compound; theory; remark; result
rutile-structured TiO2 (110) covered by TiN (001); r2SCAN+rVV10; this method failed a lab check: a work of adhesion's change between two substrates; "interfacial cleavage energy 1.20 J/m^2; work of adhesion (lesser of the work of separation and twice the metal surface energy) 1.20 J/m^2; equilibrium wetting angle θeq 109 degrees"
La2Sn2O7 (100) grown on CaMoO4 (001); r2SCAN+rVV10; -; "work of separation (WoS) 1.15 J/m^2; smallest cross-interface atomic separation 2.27 angstrom; interface dipole (ID) -0.33 eV"
P21/c MoO2(010) on I-42d SiO2(101); r2SCAN+rVV10; this method failed a lab check: work of separation; work of separation (WoS) 1.87 J/m^2
Cu3VS4 (100) grown on Rb2Se3 (010); r2SCAN+rVV10; -; "work of separation (WoS) 0.61 J/m^2; interface dipole (ID) 2.29 eV"
trigonal GeO2 (10-11) grown on SrV2O6 (001); r2SCAN+rVV10; -; "work of separation (WoS) 0.87 J/m^2; interface dipole (ID) 0.42 eV"
MgRh2O4 (100) grown on BiOF (001); r2SCAN+rVV10; -; "work of separation (WoS) 0.90 J/m^2; interface dipole (ID) 0.28 eV"
α-cristobalite-structured SiO2 (001) covered by Pd (001); r2SCAN+rVV10; this method failed a lab check: a work of adhesion's change between two substrates; "interfacial cleavage energy 0.31 J/m^2; work of adhesion (lesser of the work of separation and twice the metal surface energy) 0.31 J/m^2; equilibrium wetting angle θeq 148 degrees"
CeO2 (111) grown on hexagonal ZnS (0001)A [4H polytype]; r2SCAN+rVV10; -; "work of separation (WoS) 1.12 J/m^2; smallest cross-interface atomic separation 2.03 angstrom; interface dipole (ID) -0.79 eV"
InGaSb2 (100) [zincblende (110)] grown on cubic C (110); r2SCAN+rVV10; -; "work of separation (WoS) 2.31 J/m^2; interface dipole (ID) -1.81 eV"
Ca2Sn (101) grown on Ga3PO7 (11-20); r2SCAN+rVV10; -; "work of separation (WoS) 2.65 J/m^2; interface dipole (ID) -0.81 eV"
TaP (001) grown on PtS (101); r2SCAN+rVV10; this method failed a lab check: work of separation; work of separation (WoS) 1.86 J/m^2
LiTaO3 (11−20) covered by Sn (100); r2SCAN+rVV10; this method failed a lab check: a work of adhesion's change between two substrates; "interfacial cleavage energy 0.31 J/m^2; work of adhesion (lesser of the work of separation and twice the metal surface energy) 0.31 J/m^2"
FeF2 (101) grown on Si2N2O (100); r2SCAN+rVV10; -; "work of separation (WoS) 2.39 J/m^2; interface dipole (ID) 0.48 eV"
Cu3VS4 (110) grown on GeSe (001); r2SCAN+rVV10; -; work of separation (WoS) 0.36 J/m^2
Ba3SiO5 (112) grown on cubic CdSe (110); r2SCAN+rVV10; -; work of separation (WoS) 0.56 J/m^2
CuS (0001) grown on AlF3 (10-11); r2SCAN+rVV10; this method failed a lab check: work of separation; work of separation (WoS) 0.19 J/m^2